First-principles data

Calculations on host-atom diffusion in bulk Rh with PBEsol (remark: the same calculation in r2SCAN missed its lab check) yield a Rh vacancy formation energy of 2.05 eV and an E_f(Rh_i) of 7.09 eV.
Calculations on Rh self-diffusion along the coincidence interface of Rh(111) with O-terminated α-quartz SiO2(0001) (matched at 13:4 surface cells, rotated by 13.9°, SiO2 strained by -1.5% and -1.5%) with r²SCAN (remark: this method missed its lab check; an idealized interface) yield a Rh vacancy formation energy of 0.35 eV.